First-principles data

At the DFT (PBEsol) level, K2Ca2AsP in P4mm shows a KCaAs–KCaP mixing energy (P4/nmm endmembers as reference) of 1.535 meV per atom. According to r2SCANh, K₄Ca₄AsP₃ in I4mm, #107 (remark: doubtful: it includes the strain energy of another functional's geometry) has a KCaAs–KCaP mixing energy (P4/nmm endmembers as reference) of 0.694 meV per atom.